First-principles data

DFT-r2SCAN run on NaCu3S2 [R-3m] finished: cell volume per atom = 16.3 A^3/atom
PET-MAD-S 1.6 (machine-learned potential) run on Cu4TiPbS4Se2 [Cm] (remark: without LO-TO splitting) finished: maximum zone-center phonon frequency (no LO-TO splitting) = 396 cm-1
SevenNet-0+D3(BJ) (machine-learned potential) run on SrCa4MgO6 [C2/m] finished: cell volume per atom = 13.6 A^3/atom
QSGW run on HCdOF [Pmn21] finished: calculated Eg^dir = 5.828 eV
DFT-PBEsol run on MgZrBi [P4/nmm] finished: lowest ω_opt(Γ) (< 0 if imaginary) = 64.95 cm-1
DFT-PBEsol run on CdHg4Se2Te3 [C2/m], 1.5 GPa finished: calculated electronic band gap = 0.00 eV
DFT-PBEsol run on IrCuCdGa [I-4m2], lattice fixed to that of IrCuZnGa finished: density of electronic states g(E) within roughly 0.2 eV on either side of the Fermi level = 0.312 states/eV per atom, mean Fermi speed = 7.318 10⁵ m/s
vdW-DF-cx run on Zr4IrRhCo2 [Amm2] finished: density of electronic states g(E) within roughly 0.2 eV on either side of the Fermi level = 0.531 states/eV per atom